[CCSD(T)//ωB97X-D3(BJ)] ion-pair production in the gas phase (e + CHClBrI → CHClI⁺ + Br⁻ + e) (remark: not checked against measurements): 0 K thermochemical limit for the reaction = 7.19 eV
[CCSD(T)//ωB97X-D3(BJ)] ion-pair production in the gas phase (e + NbO2 → NbO⁺ + O⁻ + e) (remark: not checked against measurements; some of this molecule's thresholds have a large triples correction): 0 K thermochemical limit for the reaction = 12.44 eV
[PBE0-D3(BJ)//ωB97X-D3(BJ)] gas-phase dissociative ionization e⁻ + SnF4(OMe2) → SnF3(OMe2)⁺ + F + 2 e⁻ (remark: not checked against measurements): 0 K thermochemical limit for the reaction = 12.32 eV
[r²SCAN-D4//ωB97X-D3(BJ)] the gas-phase dissociative electron attachment e⁻ + SiH(NHMe) → SiH⁻ + NHMe (remark: not checked against measurements): 0 K thermochemical limit for the reaction = 2.65 eV
[CCSD(T)//ωB97X-D3(BJ)] CFI2⁻ formation by electron attachment to gas-phase CFI3 with loss of a neutral iodine atom (remark: not checked against measurements): 0 K thermochemical limit for the reaction = -0.72 eV
[ωB97M-V//ωB97X-D3(BJ)] dissociative electron attachment to gas-phase Rh(CO)(NO) producing Rh(NO)⁻ and CO (remark: not checked against measurements): 0 K thermochemical limit for the reaction = 0.92 eV
[PBE0-D3(BJ)//ωB97X-D3(BJ)] gas-phase ion-pair formation e⁻ + InMe(nPr) → InMe⁻ + nPr⁺ (rearranged) + e⁻ (remark: not checked against measurements): 0 K thermochemical limit for the reaction = 7.90 eV
[PBE0-D3(BJ)//ωB97X-D3(BJ)] gas-phase reaction e + PN → N⁺ + P + 2e, parent molecule: phosphorus mononitride (remark: not checked against measurements): 0 K thermochemical limit for the reaction = 20.60 eV
[CCSD(T)//ωB97X-D3(BJ)] gas-phase ion-pair formation e⁻ + 1-C4H8 → CH3CHCHCH2⁺ + H⁻ + e⁻, parent molecule: 1-butene (remark: not checked against measurements): 0 K thermochemical limit for the reaction = 10.30 eV
[PBE0-D3(BJ)//ωB97X-D3(BJ)] e + GeH2(C2H3) → GeH2 + C2H3⁻ (dissociative attachment, gas phase) (remark: not checked against measurements): 0 K thermochemical limit for the reaction = 2.10 eV
[ωB97M-V//ωB97X-D3(BJ)] the gas-phase dissociative ionization e⁻ + GeF(OH)3 → GeF(OH)2 + OH⁺ + 2 e⁻ (remark: not checked against measurements): 0 K thermochemical limit for the reaction = 17.36 eV
[B2GP-PLYP-D3(BJ)//ωB97X-D3(BJ)] gas-phase dissociative electron attachment e⁻ + RuCpH(CO)2 → RuCpH(CO)⁻ + CO (remark: not checked against measurements): 0 K thermochemical limit for the reaction = 1.13 eV
[r²SCAN-D4//ωB97X-D3(BJ)] gas-phase dissociative ionization e⁻ + GeMe3(acac) → GeMe3 + acac⁺ (rearranged) + 2 e⁻, acac: acetylacetonato (remark: not checked against measurements): 0 K thermochemical limit for the reaction = 11.59 eV
[CCSD(T)//ωB97X-D3(BJ)] ion-pair production in the gas phase (e + IrCl2Br → IrClBr⁺ + Cl⁻ + e) (remark: not checked against measurements; a ground state's spin is unsure): 0 K thermochemical limit for the reaction = 8.75 eV
[PBE0-D3(BJ)//ωB97X-D3(BJ)] dissociative electron ionisation of an isolated SnH3Br molecule into SnH2Br⁺, atomic hydrogen and 2 outgoing electrons (remark: not checked against measurements): 0 K thermochemical limit for the reaction = 10.73 eV
[CCSD(T)//ωB97X-D3(BJ)] gas-phase dissociative electron attachment e⁻ + Al(iPr)Cl2 → AlCl2⁻ + iPr (remark: not checked against measurements): 0 K thermochemical limit for the reaction = 0.82 eV
[ωB97M-V//ωB97X-D3(BJ)] the gas-phase dissociative electron attachment e⁻ + Y(SH)3 → Y(SH)2 + SH⁻ (remark: not checked against measurements): 0 K thermochemical limit for the reaction = 1.87 eV
[r²SCAN-D4//ωB97X-D3(BJ)] gas-phase dissociative ionization e⁻ + InMe2(SMe) → InMe2⁺ + SMe + 2 e⁻ (remark: not checked against measurements): 0 K thermochemical limit for the reaction = 8.89 eV
[r²SCAN-D4//ωB97X-D3(BJ)] the gas-phase dissociative ionization e⁻ + BCl(NMe3) → B(NMe3) + Cl⁺ + 2 e⁻ (remark: not checked against measurements): 0 K thermochemical limit for the reaction = 17.80 eV
[r²SCAN-D4//ωB97X-D3(BJ)] ion-pair production in the gas phase (e + Te(SiH3)Cl → Te(SiH3)⁺ + Cl⁻ + e) (remark: not checked against measurements): 0 K thermochemical limit for the reaction = 7.46 eV
[r²SCAN-D4//ωB97X-D3(BJ)] gas-phase dissociative electron attachment e⁻ + TiCpBr2 → TiCpBr⁻ + Br (remark: not checked against measurements; a ground state's spin is unsure): 0 K thermochemical limit for the reaction = 3.14 eV
[CCSD(T)//ωB97X-D3(BJ)] the gas-phase dissociative ionization e⁻ + BOF2 → BF2 + O⁺ + 2 e⁻ (remark: not checked against measurements): 0 K thermochemical limit for the reaction = 19.16 eV
[B2GP-PLYP-D3(BJ)//ωB97X-D3(BJ)] loss of H⁻ from InHCl on gas-phase electron attachment to leave neutral InCl (remark: not checked against measurements): 0 K thermochemical limit for the reaction = 0.13 eV
[PBE0-D3(BJ)//ωB97X-D3(BJ)] the gas-phase dissociative ionization e⁻ + BH(OH2) → BH + H2O⁺ + 2 e⁻ (remark: not checked against measurements; a structure keeps a stray imaginary mode; the neutral has a lower form): 0 K thermochemical limit for the reaction = 12.88 eV
[B2GP-PLYP-D3(BJ)//ωB97X-D3(BJ)] dissociative electron ionisation of an isolated BClI2 molecule into BI2⁺, atomic chlorine and 2 outgoing electrons (remark: not checked against measurements): 0 K thermochemical limit for the reaction = 11.61 eV
[CCSD(T)//ωB97X-D3(BJ)] process e⁻ + AgCl(CO) → Ag(CO)⁻ + Cl (DEA, gas phase, product anion as loosely associated fragments) (remark: not checked against measurements): 0 K thermochemical limit for the reaction = 2.90 eV
[ωB97M-V//ωB97X-D3(BJ)] the gas-phase dissociative electron attachment e⁻ + Al(NEtMe)3 → Al(NEtMe)2 + NEtMe⁻ (remark: not checked against measurements): 0 K thermochemical limit for the reaction = 3.47 eV
[r²SCAN-D4//ωB97X-D3(BJ)] gas-phase electron-impact dissociative ionization e + Ta(SH)4 → Ta(SH)3⁺ + SH + 2e (remark: not checked against measurements): 0 K thermochemical limit for the reaction = 10.70 eV
[PBE0-D3(BJ)//ωB97X-D3(BJ)] the gas-phase dissociative ionization e⁻ + B(tBu)Cl2 → BCl2 + tBu⁺ + 2 e⁻ (remark: not checked against measurements): 0 K thermochemical limit for the reaction = 10.64 eV
[CCSD(T)//ωB97X-D3(BJ)] gas-phase dissociative electron attachment e⁻ + AlCpH2 → AlH2⁻ + Cp (remark: not checked against measurements): 0 K thermochemical limit for the reaction = 2.30 eV
[B2GP-PLYP-D3(BJ)//ωB97X-D3(BJ)] the gas-phase dissociative electron attachment e⁻ + InCl2(OtBu) → InCl2⁻ + OtBu (remark: not checked against measurements): 0 K thermochemical limit for the reaction = -0.23 eV
[CCSD(T)//ωB97X-D3(BJ)] dissociative electron attachment to gas-phase RuCl(NH2) producing RuCl⁻ and NH2 (remark: not checked against measurements): 0 K thermochemical limit for the reaction = 1.62 eV